When an In atom (bonded to 6 O at 2.09 to 2.33 Å) in a-InGaZnO4 at a low density of 5.24 g/cm³ (defect-free, quenched sample 6) is calculated with r²SCAN (remark: such values missed their lab check, which had only other elements; a learned potential made the glass), the quadrupole coupling C_Q of ¹¹⁵In is -191 MHz and the field-gradient asymmetry η is 0.73.